Computed values

fully passivated Si(100)-2×1 with one NH2 on each dimer atom along one side of the row and one H on each along the other, band of the wag of NH2 bonded to Si (the higher in wavenumber of 2 such; one mode per cell) at the reacting site after the step N-H* + MoO2Cl2 → N-MoO2Cl* + HCl, 1.2 nm² cell
functional: PBEsol
remark: not checked against measurements; the product may have lower forms
integrated IR absorption intensity per cell, polarised along the surface normal: 23 km/mol

amorphous InGaZnO4 with 6.9 OH/nm², band of the Ga-O stretch of O bonded to Ga and Ti (mixed with the Ti-O stretch of OH bonded to Ga and Ti; Ti-Cl stretch of Cl bonded to Ti; one mode per cell) at the reacting site after the step O-H* + TiCl4 → O-TiCl3* + HCl, 1.2 nm² cell
functional: r2SCAN+rVV10
remark: not checked against measurements; one small patch, and a learned potential made the glass; the product may have lower forms
integrated IR absorption intensity per cell, polarised along the surface normal: 5.5 km/mol

amorphous SiO2 with 4.1 OH/nm², band of the O-H stretch of OH bonded to Hf (the lower in wavenumber of 2 such; one mode per cell) at the reacting site after the step O-H* + O-Hf(OH)3* → (O)2Hf(OH)2* + H2O (earlier: HfCl4 binds at O-H and loses Cl as HCl, then H2O replaces the grafted group's Cl with OH, releasing HCl (three times)), 1.5 nm² cell
functional: PBEsol
remark: not checked against measurements; one small patch, and a learned potential made the glass; the product may have lower forms
integrated IR absorption intensity per cell, polarised along the surface normal: 5.8 km/mol

clean (0001) face of α-phase Al2O3, band of the symmetric Mo-F stretch of F bonded to Mo (mixed with the Al-O stretch of O bonded to three Al and Mo; one mode per cell) at the reacting site after the step MoF6 → MoF5* + F*, 1.4 nm² cell
functional: PBEsol
remark: not checked against measurements; the product may have lower forms; less sure, as it couples to atoms that were held
integrated IR absorption intensity per cell, polarised along the surface normal: 8.6 km/mol

β-Si3N4(0001) with 6.0 NH2 and 6.0 NH per nm², band of the bend of NH bonded to two Si (mixed with the wag of CH2 bonded to C and Si; one mode per cell) at the reacting site after the step N-H* + Si(nPr)(OMe)3 → N-Si(nPr)(OMe)2* + MeOH, 1.5 nm² cell
functional: r2SCAN+rVV10
remark: not checked against measurements; the product may have lower forms
integrated IR absorption intensity per cell, polarised along the surface normal: 71 km/mol

uncovered (110) face of molybdenum, band of the scissor of CH2 bonded to C and three Mo (one mode per cell) at the reacting site after the step Et* → CH2=CH2* + H* (earlier: Et is adsorbed alone), 1.1 nm² cell
functional: rev-vdW-DF2
remark: not checked against measurements; the product may have lower forms
integrated IR absorption intensity per cell, polarised along the surface normal: 1.3 km/mol

Ru(0001) covered by a quarter monolayer of hcp-hollow O in a (2×2) structure, band of the antisymmetric deformation of CH3 bonded to Pt (mixed with the bend of CH bonded to two C and Pt; 6 modes per cell) at the reacting site after the step Pt(MeCp)Me3 → C9H15Pt* + H* (Pt(MeCp)Me3 dissociates at a C-H bond of the ring's methyl), 1.0 nm² cell
functional: r2SCAN+rVV10
remark: not checked against measurements; the product may have lower forms
integrated IR absorption intensity per cell, polarised along the surface normal: 6.0 km/mol

amorphous HfO2 with 6.7 OH/nm², band of the Hf-Cl stretch of Cl bonded to Hf (mixed with the antisymmetric Hf-O stretch of OH bonded to two Hf; 2 modes per cell) at the reacting site before the step O-HfCl3* + H2O → O-HfCl2(OH)* + HCl (earlier: HfCl4 binds at O-H and loses Cl as HCl), 1.2 nm² cell
functional: PBEsol
remark: not checked against measurements; one small patch, and a learned potential made the glass; less sure, as it couples to atoms that were held
integrated IR absorption intensity per cell, polarised along the surface normal: 40 km/mol

Ir(111), with a quarter layer of O in fcc hollows (2×2), band of the symmetric C-H stretch of CH2 bonded to C and Ir (one mode per cell) at the reacting site after the step Ru(EtCp)2 → C14H17Ru* + H* (Ru(EtCp)2 dissociates at a C-H bond of an ethyl's CH3), 1.0 nm² cell
functional: rev-vdW-DF2
remark: not checked against measurements; the product may have lower forms
integrated IR absorption intensity per cell, polarised along the surface normal: 0.1 km/mol